At the DFT (r2SCAN) level, CoIrLa8Ni2 (P2/m, no. 10) shows a magnitude of e²qQ/h at the Ni site of 31.3 MHz and a max. NQR freq. (Ni) of 16.6 MHz.
According to r2SCAN+rVV10, MgNa2Sb2Zn (Ibam, no. 72) has a magnitude of e²qQ/h at the Mg site of 1.18 MHz, a max. NQR freq. (Mg) of 0.332 MHz, an electric field gradient Vzz at Zn of 1.15 ×10²¹ V/m², a Zn quadrupolar asymmetry parameter ηQ of 0.35, a magnitude of e²qQ/h at the Zn site of 3.41 MHz and a max. NQR freq. (Zn) of 0.998 MHz.
According to DFT (r2SCAN), Ca2Pd6Sn (P-3m1, no. 164) has a magnitude of e²qQ/h at the Pd site of 120 MHz, a max. NQR freq. (Pd) of 35.4 MHz, an electric field gradient Vzz at Sn of -13.3 ×10²¹ V/m² and a Sn quadrupolar asymmetry parameter ηQ of 0.00.
According to r2SCAN+U, Br6NpSnTl (P-31c, no. 163) has a magnitude of e²qQ/h at the Br site of 90.3 MHz and a max. NQR freq. (Br) of 48.1 MHz.